DFT results

Compound  Symmetry  System  Method  Result  lab value
GeZr2O6  C222  -  SevenNet-l3i5 (machine-learned potential)  modulus of rigidity (Hill average) 14.43 GPa; isotropic Young's modulus in the Voigt–Reuss–Hill (VRH) scheme 40.49 GPa  -
AlInN2  P3m1, No. 156  +1.5% equibiaxial strain in (0001)  PBEsol  strain along the (0001) plane normal -1.007 %  -
Nb3ReS4Se4  P3m1  -1% biaxial strain in the (0001) plane  PBE+D3(BJ)  average DOS within approximately ±0.4 eV of the Fermi level 0.685 states/eV per atom; strain energy Es 2.866 meV atom⁻¹; mean in-plane normal stress in the tension-positive convention -2.095 GPa  -
MnLi3F7  R3m, No. 160  -  r²SCAN  net magnetization 0.3 μB/atom  -
Zn2CdMgO4  P3m1, No. 156  ordered, space group P3m1, 40% unlike pairs  LDA  relative energy taking the P3m1 atomic ordering with 20% unlike-species pairs as zero -2.128 meV atom⁻¹  -
MoW2O9  Cmmm, No. 65  uniaxial [010] strain of -1.5%  HSE06@PBE  theoretical min. direct gap 2.614 eV  -
Ga3AsSb2  I-4m2, No. 119  under biaxial strain of +3% in the (001) plane, other dimensions fixed  LDA  mean in-plane normal stress in the tension-positive convention 3.566 GPa  -
cubic diamond (C)  -  -  optB88-vdW  total energy with respect to the P63/mmc structure -31.00 meV atom⁻¹  -
NiPtSi2  Pmc21, No. 26  +3.6% [010] uniaxial strain, lateral dimensions fixed  PBEsol  average DOS within approximately ±0.2 eV of the Fermi level 0.289 states/eV per atom; strain energy Es 14.02 meV atom⁻¹; axial stress under uniaxial loading (tensile positive) 8.798 GPa  -
CuAu-ordered Ga2SbAs  P-4m2, No. 115  under +1.12% shear between [110] and [001]  PBEsol  strain energy Es 0.410 meV atom⁻¹; tangential stress 0.466 GPa  -
SnInLi2  Fm-3m, No. 225  P = 6 GPa  PBEsol  average DOS within approximately ±0.2 eV of the Fermi level 0.247 states/eV per atom  -
MnBaO3  P63mc, No. 186  collinear AFM, moments changing sign from one (0001) plane to the next  PBEsol  density ρ 6.098 g cm⁻³; average nearest-neighbor distance 2.078 Å  MnBaO3 (α, BaNiO3 type, P63mc): density 6.06 g/cm³ (pycnometry)